Simulation summary

1. La$_2$In$_2$Ge$_2$O [I4/mmm, No. 139], with the lattice vectors of La$_2$Y$_2$Ge$_2$O: GGA-PBEsol average DOS within approximately ±0.2 eV of the Fermi level 0.517 states/eV per atom, Hill-averaged shear modulus G$_H$ 33.30 GPa, E$_{Hill}$ 83.90 GPa, C$_{11}$ 119.3 GPa, C$_{12}$ 48.75 GPa, C$_{13}$ 22.53 GPa
2. Ti$_2$Ru$_2$Co$_2$ZnAl [P$\bar{4}$m2, No. 115]: GGA-PBEsol C$_{33}$ 321.6 GPa, C$_{44}$ 101.8 GPa, ν (Hill average) 0.308, isotropic aggregate V$_P$ 6.389 km s⁻¹, polycrystalline shear wave velocity 3.365 km s⁻¹, Debye temperature from elastic constants 479.1 K
3. C$_{10}$H$_{18}$Br$_2$N$_4$S$_2$Sn [P$\bar{1}$, No. 2], ε_[010] = +1.2%, uniaxial: r2SCAN+D3(BJ) (remark: doubtful: the cells may differ in a second way, such as a distortion that only some of them made, so their differences needn't come from the stated change) hole effective mass (harmonic mean over directions) 3.847 m_0, strain energy per atom -0.863 meV per atom
4. TiTa$_2$NbS$_8$ [P2/m, No. 10], [100]–[001] shear strain: +3.6%: optB88-vdW average DOS within approximately ±0.4 eV of the Fermi level 0.496 states/eV per atom
5. AgGaO2 [Pna21], +1% biaxial strain in the (100) plane, other dimensions held: GGA-PBEsol (remark: doubtful: the gap is so narrow that the bands may be inverted) CBM effective mass 0.19 m_0
6. Hg$_2$Cd$_3$Se$_4$Te [Imm2, No. 44], -2% (100) biaxial strain: SOGGA11 V/N 32.5 Å³/atom
7. Zr$_2$PtS$_6$ [P$\bar{3}$1m, No. 162]: HSE06+D3 computed bandgap 2.07 eV
8. La$_2$V$_2$Si$_3$ [C2/m, No. 12]: GGA-PBEsol average DOS within approximately ±0.2 eV of the Fermi level 0.952 states/eV per atom